{"formula": "Pt5HgZn4", "sg": "P4/mmm", "xc": "r2SCAN", "crystal density [g/cm^3]": 16.07, "energy relative to competing phases [meV per atom]": 23, "energy of cohesion [eV/atom]": 3.96, "density of states at the Fermi energy [per eV per atom]": 0.22}